DFT results

| formula | space group | case | theory | ionization energy [eV] |
|---|---|---|---|---|
| VCoO4 (001) | C2/m, no. 12 | 17.8 Å thick film | r2SCAN+rVV10 | 6.24 |
| Tl2CuAgCl6 (100) | I4/mmm, no. 139 | 6.9 Å thick film | r2SCAN meta-GGA | 6.73 |
| Ga4InAs4Sb (100) | Imm2, no. 44 | 8.3 Å thick film | DFT (PBEsol) | 4.73 |
| Ta4Co2PdSe12 | - | neutral V_Se (site 6 of 6) in a sheet, calculated in a cell of 38 atoms | r2SCAN meta-GGA | 5.32 |